Computed values

Q: What does r²SCAN give for the (01-12) face of rhombohedral Ba2Mg(NH2)6 (space group R-3)?
A: The surface energy is 0.19 J/m2.

Q: What does GGA-PBEsol give for the (101) face of monoclinic TiVAs2 (space group P21/m)?
A: The surface energy is 1.50 J/m2.